[DFT (PBEsol)] PbS5Sn4 (I4/mmm, No. 139), (001) plane strained biaxially by +1.5%: strain energy per atom = 5.103 meV per atom, mean biaxial stress (tension positive) = 2.237 GPa